Ag2HgSnSTe3 [Cm, monoclinic] ((010) biaxial strain, ε = -1.6%) was studied in evGW@r²SCAN (remark: doubtful), where its calculated smallest direct gap equals 0.310 eV.
Ru6CuRhAl16 [C2/m] (+1% biaxial strain in the (001) plane) was studied in BEEF-vdW, where its DOS within ~0.4 eV of EF equals 0.264 states/eV per atom.